Simulation summary

formula; space group; system; functional; result
HfO2; P21/c; Nb migration by the vacancy mechanism, monoclinic, on Hf's site, paired with a vacancy of Hf, charge -3; HSE; "migration barrier along [0 0 1] 3.36 eV; peak energy of the highest guest-atom jump 3.36 eV"
skutterudite IrAs3 (310); -; outermost layer a half layer of Ir, subsurface As; r²SCAN; surface energy σ 1.5 J/m²